| Formula | Symmetry | System | Method | Mean atomic volume [Å³ per atom] |
|---|---|---|---|---|
| Na$_3$VO$_2$F$_4$ | P1 | without spin polarization | r2SCAN+rVV10 | 12.1 |
| MgGaAl | Pnma | - | DFT-PBE | 18.9 |